Calculated properties

formula & case & theory & Si-Cl distance at the transition state (a bond that the reaction forms) [Å] & O-H distance at the transition state (a bond that the reaction forms) [Å] & Cl-H distance at the transition state (a bond that the reaction breaks) [Å] & Si-O distance at the transition state (a bond that the reaction breaks) [Å] & lower bound on the transition state's imaginary frequency [cm-1] \\
\hline
α-cristobalite SiO2(101) with 4.9 Cl per nm² & etch step (*O)SiCl3 + HCl(g) → *OH + SiCl4(g) (HCl breaking the last Si-O back bond; once the site has reacted with 2 HCl), 1.63 nm² cell & r2SCAN+rVV10 & 2.17 & 1.21 & 2.57 & 1.79 & 466 \\